## tungsten atom replacing aluminum at the Σ3 [1-10](111) symmetric tilt grain boundary in IrAl of CsCl type, 0.62 nm² per solute atom
PBEsol results
remark: not checked against measurements; the fracture surfaces are metastable
Rice-Wang change in work of separation per solute atom, solute at its most stable site on either fracture surface (negative if embrittling): 0.30 eV

## gas-phase dissociative ionization e⁻ + W(NtBu) → W⁺ + NtBu + 2 e⁻
r²SCAN-D4//ωB97X-D3(BJ) results
remark: not checked against measurements
0 K thermochemical threshold energy: 12.80 eV